First-principles data

the reaction Mo((CH3)3CN)2Cl2(g) + 8 O2(g) → Mo(s) + 8 CO(g) + N2(g) + 2 HCl(g) + 8 H2O(g) was studied in optB88-vdW//rev-vdW-DF2 (remark: this method missed its lab check, putting depositions too far uphill), where its ΔE_elec of reaction equals -20.54 eV, its reaction free energy at 200 °C with each gas at 1 bar equals -28.50 eV, its reaction free energy at 300 °C with each gas at 1 bar equals -30.02 eV and its reaction free energy at 400 °C with each gas at 1 bar equals -31.53 eV.
the reaction 1/2 [RuCl2(CO)3]2(g) + 2 HI(g) → Ru(s) + 3 CO(g) + I2(g) + 2 HCl(g) was studied in RPBE//rev-vdW-DF2 (remark: this method missed its lab check, putting depositions too far uphill), where its ΔE_elec of reaction equals 2.71 eV, its reaction free energy at 200 °C with each gas at 1 bar equals 0.15 eV, its reaction free energy at 300 °C with each gas at 1 bar equals -0.35 eV and its reaction free energy at 400 °C with each gas at 1 bar equals -0.84 eV.